tetragonal PdCo$_2$Ti$_2$ in P4/mbm | r2SCAN | enthalpy of formation -0.3 eV/atom
orthorhombic Pt$_4$Sr$_3$Sb$_4$ in Immm | r2SCAN+rVV10 | enthalpy of formation -0.9 eV/atom
Rb3Li2F6 in Fmmm | r2SCAN | enthalpy of formation -2.7 eV/atom
monoclinic C$_8$H$_7$FO$_2$ in P2$_1$/c | r2SCAN+rVV10 | enthalpy of formation -0.4 eV/atom
orthorhombic FrF$_3$ in P2$_1$2$_1$2$_1$ | r2SCAN | enthalpy of formation -1.5 eV/atom
rhombohedral BiAcRa$_2$O$_6$ in R$\bar{3}$ | r2SCAN | enthalpy of formation -2.5 eV/atom
ZrSnBi in P4/nmm | r2SCAN+rVV10 | enthalpy of formation -0.4 eV/atom
rhombohedral PbMgB$_2$O$_6$ in R$\bar{3}$ | r2SCAN | enthalpy of formation -2.2 eV/atom
monoclinic LiSb$_3$O$_8$ in P2$_1$/c | r2SCAN | enthalpy of formation -1.7 eV/atom
cubic Sn$_{12}$Pd$_4$La in Im$\bar{3}$ | r2SCAN | enthalpy of formation -0.4 eV/atom
monoclinic SnNiBa in P2$_1$/c | r2SCAN | enthalpy of formation -0.5 eV/atom
HfZnGa in P-6m2 | r2SCAN | enthalpy of formation -0.4 eV/atom
tetragonal ThCs$_2$I$_2$Br$_4$ in I4/mmm | r2SCAN+rVV10 | enthalpy of formation -1.9 eV/atom
ZrAu6Al2 in P-3m1 | r2SCAN | enthalpy of formation -0.3 eV/atom
YbCuBi in P63mc | r2SCAN | enthalpy of formation -0.6 eV/atom
rhombohedral Co$_{17}$Hf$_2$ in R$\bar{3}$m | r2SCAN | enthalpy of formation -0.1 eV/atom
tetragonal ordered BaZn$_2$Sn$_{1.5}$Ge$_{0.5}$ in P$\bar{4}$m2 | r2SCAN | enthalpy of formation -0.4 eV/atom
V3Ni20B6 in Fm-3m | r2SCAN | enthalpy of formation -0.3 eV/atom
orthorhombic AuPt$_2$Sc$_5$ in Pbam | r2SCAN | enthalpy of formation -0.9 eV/atom
tetragonal U$_2$BaRb$_2$S$_7$ in I4/mmm | r2SCAN+rVV10 | enthalpy of formation -1.8 eV/atom
CeCuH4 in Ama2 | r2SCAN | enthalpy of formation -0.4 eV/atom
orthorhombic Ag$_5$Y$_6$ in Immm | r2SCAN | enthalpy of formation -0.2 eV/atom
monoclinic HfGdF$_7$ in P2$_1$ | r2SCAN | enthalpy of formation -4.2 eV/atom
Sc3NiGa3Sn2 in P-62m | r2SCAN | enthalpy of formation -0.6 eV/atom